First-principles data

Q: What does PBEsol give for Pb₂HfNbO₆ (space group P4/mmm) (under biaxial strain of -1.5% in the (001) plane) (remark: doubtful)?
A: The strain energy is 7.963 meV per atom.

Task: estimate the PET-MAD-S 1.6 (machine-learned potential) result for Sc₂InAl₂N₅ (space group R-3m) (under biaxial strain of +4.5% in the (0001) plane, other dimensions fixed).
Answer: strain energy 66.91 meV per atom and average in-plane stress (tensile positive) 20.96 GPa

Task: estimate the MACE-MPA-0 (machine-learned potential) result for ordered Mg₀.₅Zn₀.₅O (space group P3m1) (under biaxial strain of +1% in the (0001) plane).
Answer: strain energy 1.518 meV per atom and average in-plane stress (tensile positive) 1.946 GPa

Task: estimate the PET-OMat-S (machine-learned potential) result for spinel Sn3N4 (space group Fd-3m) (+1.8% shear strain between [110] and [001]).
Answer: strain energy 1.713 meV per atom and shear stress 2.227 GPa

Task: estimate the PBE+D3(BJ) result for ordered ZrBr₁.₅Cl₂.₅ (space group P1) (under biaxial strain of +2% in the (001) plane).
Answer: strain energy 1.414 meV per atom and average in-plane stress (tensile positive) 0.444 GPa

Task: estimate the PBEsol result for Cu₃In₂AlO₆ (space group C2/m) (uniaxial [100] strain of +1%).
Answer: strain energy 0.949 meV per atom and uniaxial stress (tension positive) 2.546 GPa

Task: estimate the MACE-MPA-0 (machine-learned potential) result for TiSnPt₂S₈ (space group C2/m) (under biaxial strain of +3.6% in the (001) plane).
Answer: strain energy 12.57 meV per atom and average in-plane stress (tensile positive) 2.526 GPa

Q: What does EAM (force field) give for Ni3Fe (space group R-3m) (+2% biaxial strain in the (0001) plane)?
A: The strain energy is 9.107 meV per atom and the average in-plane stress (tensile positive) is 6.200 GPa.

Task: estimate the PET-OMat-S+D3(BJ) (machine-learned potential) result for ordered Cs₀.₂₅Rb₀.₇₅H (space group Pm-3m) (uniaxial [110] strain of +0.75%).
Answer: strain energy 0.083 meV per atom and uniaxial stress (tension positive) 0.131 GPa

Q: What does CHGNet 0.3.0 (machine-learned potential) give for YScGa₂O₆ (space group P-3m1) (under biaxial strain of -3% in the (10-10) plane)?
A: The strain energy is 14.60 meV per atom and the average in-plane stress (tensile positive) is -6.587 GPa.

Q: What does PBEsol give for Pb₃CdSSe₃ (space group R3m) (under biaxial strain of -2% in the (0001) plane)?
A: The strain energy is 5.521 meV per atom and the average in-plane stress (tensile positive) is -1.673 GPa.

Task: estimate the PET-MAD-S 1.6 (machine-learned potential) result for lanarkite-type dilead molybdate (uniaxial [100] strain of +1%).
Answer: strain energy 0.281 meV per atom and uniaxial stress (tension positive) 0.513 GPa

Q: What does PBEsol give for aluminum nitride (under biaxial strain of +0.8% in the (10-10) plane)?
A: The strain energy is 1.585 meV per atom and the average in-plane stress (tensile positive) is 3.134 GPa.

Q: What does GFN1-xTB (tight binding) give for ordered Zr₀.₂₅Ti₀.₇₅O₂ (space group C222) (uniaxial [001] strain of +3%)?
A: The strain energy is 4.693 meV per atom and the uniaxial stress (tension positive) is 4.614 GPa.

Q: What does MACE-MPA-0 (machine-learned potential) give for Ge₂Si₃C₃Sn₂ (space group R3m) (under biaxial strain of +0.8% in the (0001) plane)?
A: The strain energy is 1.259 meV per atom and the average in-plane stress (tensile positive) is 1.441 GPa.

Q: What does PBEsol give for C49 titanium disilicide (under biaxial strain of +1.5% in the (001) plane, other dimensions fixed)?
A: The strain energy is 5.638 meV per atom and the average in-plane stress (tensile positive) is 4.433 GPa.

Q: What does PET-OMAD-S+D3(BJ) (machine-learned potential) give for YSc₅GaN₇ (space group Cm) (under biaxial strain of +0.8% in the (001) plane)?
A: The strain energy is 1.867 meV per atom and the average in-plane stress (tensile positive) is 3.323 GPa.

Task: estimate the PET-OMAD-S+D3(BJ) (machine-learned potential) result for YSc₂Ga₂N₅ (space group Imm2) (uniaxial [001] strain of -0.8%).
Answer: strain energy 0.763 meV per atom and uniaxial stress (tension positive) -2.787 GPa

Q: What does PET-OMat-S (machine-learned potential) give for Hf₂TiGeSi₄ (space group Pm) (uniaxial [010] strain of +1.2%)?
A: The strain energy is 0.853 meV per atom and the uniaxial stress (tension positive) is 1.359 GPa.

Task: estimate the GFN1-xTB (tight binding) result for W3MoS8 (space group Imm2) (-2% biaxial strain in the (010) plane).
Answer: strain energy 10.02 meV per atom and average in-plane stress (tensile positive) -4.825 GPa

Q: What does PET-OMat-S (machine-learned potential) give for MnS (space group I-4m2) (+2% biaxial strain in the (001) plane) (remark: doubtful)?
A: The strain energy is 2.811 meV per atom and the average in-plane stress (tensile positive) is 0.957 GPa.

Task: estimate the PET-OMAD-S (machine-learned potential) result for a 2D form of ordered SnS₁.₂₅Se₀.₇₅ (uniaxial ΔL/L_0 = -0.5% along the in-plane direction orthogonal to a shortest lattice vector).
Answer: strain energy 0.185 meV per atom and uniaxial stress as force per unit width (positive for tension) -0.304 N/m

Q: What does SevenNet-l3i5 (machine-learned potential) give for InBNSb (space group R3m) (uniaxial [11-20] strain of -0.75%)?
A: The strain energy is 0.148 meV per atom and the uniaxial stress (tension positive) is -0.357 GPa.

Task: estimate the PBEsol+D3(BJ) result for zinc oxide (space group F-43m) (under biaxial strain of +2% in the (111) plane, other dimensions fixed).
Answer: strain energy 10.47 meV per atom and average in-plane stress (tensile positive) 6.684 GPa

Q: What does EAM (force field) give for TaW3Mo2 (space group Cm) (-2% uniaxial strain along [010])?
A: The strain energy is 6.779 meV per atom and the uniaxial stress (tension positive) is -6.667 GPa.

Q: What does PET-OMat-S (machine-learned potential) give for Fe2CoNi (space group P4mm) (+4.5% uniaxial strain along [110])?
A: The strain energy is 17.20 meV per atom and the uniaxial stress (tension positive) is 10.94 GPa.

Task: estimate the PBEsol result for Al₂NP (space group R3m) (under biaxial strain of -3% in the (0001) plane).
Answer: strain energy 18.48 meV per atom and average in-plane stress (tensile positive) -5.276 GPa

Task: estimate the MACE-MPA-0 (machine-learned potential) result for RuFe (space group Cm) (under biaxial strain of +0.5% in the (001) plane).
Answer: strain energy 0.477 meV per atom and average in-plane stress (tensile positive) 1.199 GPa

Task: estimate the PET-OMat-S (machine-learned potential) result for dihafnium nitride (space group P4₂/mnm) (under biaxial strain of +2.4% in the (110) plane, other dimensions fixed).
Answer: strain energy 23.26 meV per atom and average in-plane stress (tensile positive) 9.426 GPa

Task: estimate the SCAN result for wurtzite magnesium oxide (uniaxial [1-100] strain of -2.4%).
Answer: strain energy 2.744 meV per atom and uniaxial stress (tension positive) -3.029 GPa

Q: What does TPSS give for SnSi₅ (space group P3m1) (under biaxial strain of +2.4% in the (0001) plane, other dimensions fixed)?
A: The strain energy is 14.81 meV per atom and the average in-plane stress (tensile positive) is 4.239 GPa.

Task: estimate the PBEsol result for Na₆LiAgS₄ (space group C2/m) (under biaxial strain of +2% in the (010) plane).
Answer: strain energy 2.905 meV per atom and average in-plane stress (tensile positive) 1.059 GPa